Simulation summary

crystal & symmetry & functional & electronic DOS at the Fermi energy [per eV per atom] \\
\hline
monoclinic Ba₆Te₃SeI₂ & C2/m & r²SCAN+rVV10 & 0.35 \\
orthorhombic HfCr₂CP & Cmcm & r²SCAN & 0.42 \\
monoclinic Sc₂Ir₂Ga₃Ge & Cm & r²SCAN & 0.48 \\
orthorhombic Cs₂MnTe₃ & Cmcm & r²SCAN+rVV10 & 0.50 \\
YMg4Pt2 & P42/mnm & r²SCAN & 0.51 \\
LaPd9Cu3 & C2/m & r²SCAN & 0.70 \\
orthorhombic ZrPtGa₂ & Cmcm & r²SCAN & 0.33 \\
Ni5Pt2Cu2 & C2/m & r²SCAN & 0.94 \\
CaMgIn2 & P4/mmm & r²SCAN & 0.46 \\
Pb2EuS3 & P-3m1 & r²SCAN+rVV10 & 0.060 \\
tetragonal CoIrZn & I4mm & r²SCAN & 0.39 \\
Ni8Si2As & Immm & r²SCAN & 0.47 \\
TlICl5 & C2/c & r²SCAN+rVV10 & 0.095 \\
orthorhombic Ti₂Co₃Pt₃ & Pmmm & r²SCAN & 0.30 \\
cubic Y₄Ir₇Ge₆ & Im3̄m & r²SCAN & 0.30 \\
hexagonal TiVC₂ & P6₃/mmc & r²SCAN & 0.48 \\
CeMnAl2 & Cmcm & r²SCAN & 0.26 \\
ErNiGa4 & Cmcm & r²SCAN & 0.29 \\
GdPaMn4Si4 & P4/mmm & r²SCAN & 0.54 \\
tetragonal Ti₂TaNi₉ & P4/mmm & r²SCAN & 0.84 \\
orthorhombic SrLaAu₂Ge₂ & Imm2 & r²SCAN & 0.51 \\
tetragonal CrPd₆Sn & P4/mmm & r²SCAN & 0.89 \\
HfNiPtIn & F-43m & r²SCAN & 0.58 \\
rhombohedral BaSr₂Re₂O₉ & R3̄m & r²SCAN & 0.34 \\
Fe4Ni3Pt & Pmma & r²SCAN & 0.65 \\
orthorhombic La₆Cu₂Au & Immm & r²SCAN & 1.01 \\
orthorhombic MnCoP₂ & Pmc2₁ & r²SCAN & 0.41 \\
FeRuSi2 & Pmma & r²SCAN & 0.12 \\
cubic ScPdZnGa & F4̄3m & r²SCAN & 0.31 \\
hexagonal La₆FeTe₂ & P6̄2m & r²SCAN+rVV10 & 0.90 \\
hexagonal Y₃Mg₃Pt₂Al & P6̄2m & r²SCAN & 0.74 \\
monoclinic FrTl₂In & P2₁/m & r²SCAN & 0.49 \\